First-principles data

Calculations on the reaction O-[C3H9Si]* + RuCpEt(CO)2 → O-Ru(C5H5)(CO)2* + [C3H9Si]Et (RuCpEt(CO)2 = dicarbonyl(cyclopentadienyl)(ethyl)ruthenium) at a full inhibitor layer of (dimethylamino)trimethylsilane (bound by SiMe3(NMe2) + H* → SiC3H9* + C2H7N; 2.8 per nm²), less one molecule per cell, on a-SiO2 with a surface OH coverage of 4.1 per nm² (lateral cell area 1.45 nm², under 10 Pa of gas) with transition-state theory on ωB97M-V//r2SCAN+rVV10 (remark: not checked against measurements; from a constrained structure, not a true saddle; one patch of a glass that a learned potential made; the final products' energy is unknown; the slab has a lower form; with estimated vibrations) yield a log10(net TOF / s⁻¹) at 150 °C, without competing reactions of -51.4, a log10(net TOF / s⁻¹) at 250 °C, without competing reactions of -41.8 and a log10(net TOF / s⁻¹) at 350 °C, without competing reactions of -35.3.